Calculated properties

When rhombohedral NF$_3$ (R$\bar{3}$) is calculated with BSE on r²SCAN, the linear dichroism at the F 1s absorption edge is 2.96 Mb and the Bethe-Salpeter exciton binding energy E$_b$ of the first F 1s absorption peak is 8.8 eV.